DFT results

1. C₈H₇Br₂NO (space group P2₁/c): r²SCAN+rVV10 number of electrons in occupied 2p states per C atom 2.6, band center ε_2p − E_VBM of occupied C states -5.64 eV, number of electrons in occupied 1s states per H atom 0.6, band center ε_1s − E_VBM of occupied H states -6.50 eV, number of electrons in occupied 2p states per O atom 4.6, band center ε_2p − E_VBM of occupied O states -4.19 eV
2. C₁₂H₂₆Br₂CaN₆O₈ (space group P1̄): r²SCAN+rVV10 shifted to the HSE06 gap zero-frequency electronic refractive index 1.64, electronic contribution to the dielectric constant 2.69, refractive index n (λ = 589 nm) 1.66, long-wavelength birefringence 0.140, double refraction for 589 nm light 0.151, Vd 43